NiPtCd2Al8 (P2/m) (+0.75% biaxial strain in the (001) plane) was studied in GGA-PBEsol, where its d_max from Pt to its first coordination shell equals 2.602 angstrom and its ε_zz (z normal to the (001) plane) equals -0.762 %.
Ta2Pt2SSe7 (Pm) (+1.5% biaxial strain in the (001) plane) was studied in PBE+D3(BJ), where its d_max from Pt to its first coordination shell equals 3.080 angstrom and its ε_zz (z normal to the (001) plane) equals -1.483 %.
orthorhombic Mn2FePtZn4 (#47) (+1% uniaxial strain along [100]) was studied in GGA-PBEsol, where its d_max from Pt to its first coordination shell equals 2.731 angstrom and its avg. transverse strain ε_T equals -0.364 %.
Within GGA-PBEsol, monoclinic IrPtSi2 (#11) (+1.5% biaxial strain in the (010) plane) is found to have a d_max from Pt to its first coordination shell of 3.024 angstrom and an ε_zz (z normal to the (010) plane) of -1.442 %.
Within r²SCAN, monoclinic PtPd3Ge2Si2 (#6) (at 2 GPa) is found to have a d_max from Pt to its first coordination shell of 2.950 angstrom and a relative change in volume ΔV/V_0 of -1.257 %.
orthorhombic PtNiGeSi (#26) (+1% uniaxial strain along [001]) was studied in GGA-PBEsol, where its d_max from Pt to its first coordination shell equals 2.880 angstrom and its avg. transverse strain ε_T equals -0.346 %.
Within GGA-PBEsol, monoclinic PtNi3GeSi3 (#6) (at 3 GPa) is found to have a d_max from Pt to its first coordination shell of 2.782 angstrom and a relative change in volume ΔV/V_0 of -1.619 %.
Within GGA-PBE, monoclinic Sr2PtPd3As4 (#8) (+2.4% biaxial strain in the (001) plane) is found to have a d_max from Pt to its first coordination shell of 2.599 angstrom and an ε_zz (z normal to the (001) plane) of -1.903 %.
Within GGA-PBEsol, orthorhombic Fe3Pt4Ni5 (#47) is found to have a d_max from Pt to its first coordination shell of 2.687 angstrom.
orthorhombic MnCoPtNi (#47) (-1.5% biaxial strain in the (100) plane) was studied in GGA-PBEsol, where its d_max from Pt to its first coordination shell equals 2.568 angstrom and its ε_zz (z normal to the (100) plane) equals 1.491 %.
monoclinic ordered PtNiGe0.5Si1.5 (#6) (+1.6% biaxial strain in the (001) plane) was studied in GGA-PBEsol, where its d_max from Pt to its first coordination shell equals 2.909 angstrom and its ε_zz (z normal to the (001) plane) equals -1.671 %.
orthorhombic MnFePtNi (#47) (+3% uniaxial strain along [001]) was studied in GGA-PBEsol, where its d_max from Pt to its first coordination shell equals 2.622 angstrom and its avg. transverse strain ε_T equals -1.027 %.
Within GGA-PBEsol, monoclinic PtNiGe2 (#11) (+0.75% biaxial strain in the (001) plane) is found to have a d_max from Pt to its first coordination shell of 2.945 angstrom and an ε_zz (z normal to the (001) plane) of -0.859 %.
monoclinic ordered PtSi0.25Ge0.75 (#6) (+1% biaxial strain in the (001) plane) was studied in r²SCAN, where its d_max from Pt to its first coordination shell equals 3.055 angstrom and its ε_zz (z normal to the (001) plane) equals -1.033 %.
Within GGA-PBEsol, orthorhombic MoPtNi (#44) (+2% uniaxial strain along [001]) is found to have a d_max from Pt to its first coordination shell of 2.700 angstrom and an avg. transverse strain ε_T of -0.626 %.
orthorhombic ordered PtSi0.5Ge0.5 (#26) (+1% biaxial strain in the (001) plane) was studied in GGA-PBE, where its d_max from Pt to its first coordination shell equals 3.019 angstrom and its ε_zz (z normal to the (001) plane) equals -0.962 %.
FePtNi6 (Pmm2) was studied in GGA-PBE, where its d_max from Pt to its first coordination shell equals 2.568 angstrom.
Within r²SCAN, orthorhombic TaPt3 (#59) (-2% biaxial strain in the (001) plane) is found to have a d_max from Pt to its first coordination shell of 2.883 angstrom and an ε_zz (z normal to the (001) plane) of 1.966 %.
FePtPdNi (Pmmm) (-3% biaxial strain in the (010) plane) was studied in GGA-PBEsol, where its d_max from Pt to its first coordination shell equals 2.691 angstrom and its ε_zz (z normal to the (010) plane) equals 3.400 %.
Within GGA-PBEsol, monoclinic Pd2NiPtGe4 (#6) (-2.4% biaxial strain in the (001) plane) is found to have a d_max from Pt to its first coordination shell of 2.975 angstrom and an ε_zz (z normal to the (001) plane) of 3.011 %.
monoclinic ZrPtSe4 (#13) (-1% biaxial strain in the (100) plane) was studied in PBE+D3(BJ), where its d_max from Pt to its first coordination shell equals 2.606 angstrom and its ε_zz (z normal to the (100) plane) equals 0.951 %.
Within GGA-PBEsol, monoclinic Pt3NiGeSi3 (#6) (at 4 GPa) is found to have a d_max from Pt to its first coordination shell of 2.903 angstrom and a relative change in volume ΔV/V_0 of -2.070 %.
monoclinic Pt3Pd4NiSi8 (#6) (+1.5% uniaxial strain along [100]) was studied in DFT-LDA, where its d_max from Pt to its first coordination shell equals 2.885 angstrom and its avg. transverse strain ε_T equals -0.491 %.
orthorhombic ordered Pt5TlAs0.5P0.5 (#47) (-2.4% uniaxial strain along [100]) was studied in GGA-PBEsol, where its d_max from Pt to its first coordination shell equals 2.978 angstrom and its avg. transverse strain ε_T equals 1.060 %.
monoclinic HfPtSe4 (#10) (at 4 GPa) was studied in PBE+D3(BJ), where its d_max from Pt to its first coordination shell equals 2.586 angstrom and its relative change in volume ΔV/V_0 equals -7.988 %.
orthorhombic Pt2AgZn (#47) (+1% biaxial strain in the (100) plane) was studied in GGA-PBEsol, where its d_max from Pt to its first coordination shell equals 3.085 angstrom and its ε_zz (z normal to the (100) plane) equals -0.895 %.
Within GGA-PBEsol, orthorhombic Ru7Pt3 (#38) is found to have a d_max from Pt to its first coordination shell of 2.790 angstrom.
monoclinic Co2Pt2PdNi (#12) (-0.5% biaxial strain in the (001) plane) was studied in GGA-PBE, where its d_max from Pt to its first coordination shell equals 2.700 angstrom and its ε_zz (z normal to the (001) plane) equals 0.470 %.
Within GGA-PBE, orthorhombic Mn2Fe3Pt4Ni3 (#38) (+1.5% uniaxial strain along [001]) is found to have a d_max from Pt to its first coordination shell of 2.746 angstrom and an avg. transverse strain ε_T of -0.478 %.
orthorhombic PtNiAl2 (#31) (-1% biaxial strain in the (100) plane) was studied in GGA-PBEsol, where its d_max from Pt to its first coordination shell equals 2.725 angstrom and its ε_zz (z normal to the (100) plane) equals 0.844 %.
Within GGA-PBE, monoclinic TiPt2NiSi4 (#6) (+0.75% uniaxial strain along [010]) is found to have a d_max from Pt to its first coordination shell of 2.976 angstrom and an avg. transverse strain ε_T of -0.259 %.
Within GGA-PBE, orthorhombic PtNiSi2 (#31) (-0.8% biaxial strain in the (100) plane) is found to have a d_max from Pt to its first coordination shell of 2.829 angstrom and an ε_zz (z normal to the (100) plane) of 1.002 %.